First-principles data

Calculations on Y,H-codoped polar orthorhombic Hf0.5Zr0.5O2 (Pca2₁) with Y on 3.12% of cation sites and H on 1.56% of anion sites (fully relaxed, single Zr16Hf15YO63H SQS) with PBEsol (remark: not checked against measurements) yield a tr(ε∞)/3 of 5.32. Calculations on polar orthorhombic (Pca21) HfO2 with La on 18.8% of the cation sites and compensating vacancies on 4.69% of the O sites (stress-free, one quasi-random Hf26La6O61 cell) with HSE06 (remark: not checked against measurements; the polar phase is strongly distorted) yield a tr(ε∞)/3 of 4.30. With PBEsol, we obtain for Cr-doped monoclinic Hf0.5Zr0.5O2 (P21/c) with Cr on 18.8% of cation sites and charge-compensating vacancies on 4.69% of O sites (fully relaxed, single Hf13Zr13Cr6O61 SQS) (remark: not checked against measurements; the gap is narrow, which makes responses unsure) a tr(ε∞)/3 of 5.78. With r2SCAN, we obtain for polar orthorhombic (Pca21) ZrO2 with Ba on 3.12% of the cation sites and compensating vacancies on 1.56% of the O sites (stress-free, one quasi-random Zr31BaO63 cell) (remark: not checked against measurements) a tr(ε∞)/3 of 5.00. Calculations on tetragonal (P42/nmc) ZrO2 with Gd on 18.8% of the cation sites and compensating vacancies on 4.69% of the O sites (stress-free, one quasi-random Zr26Gd6O61 cell) with PBEsol (remark: not checked against measurements; the tetragonal cell is distorted, and is tetragonal only on average; nearer to cubic than to tetragonal) yield a tr(ε∞)/3 of 5.34. With LDA, we obtain for (Y, Nb) co-doped monoclinic HfO2 (P21/c) with 3.12% Y and 3.12% Nb on the cation sites (fully relaxed, single Hf30YNbO64 SQS) (remark: not checked against measurements) a tr(ε∞)/3 of 5.03. With PBEsol, we obtain for polar orthorhombic (Pca21) HfO2 with Ba on 6.25% of the cation sites and compensating vacancies on 3.12% of the O sites (fully relaxed, single Hf30Ba2O62 SQS) (remark: not checked against measurements) a tr(ε∞)/3 of 5.08. Calculations on Bi-doped monoclinic Hf0.5Zr0.5O2 (P21/c) with Bi on 18.8% of cation sites and charge-compensating vacancies on 4.69% of O sites (fully relaxed, single Hf13Zr13Bi6O61 SQS) with r2SCAN+rVV10 (remark: not checked against measurements) yield a tr(ε∞)/3 of 4.96.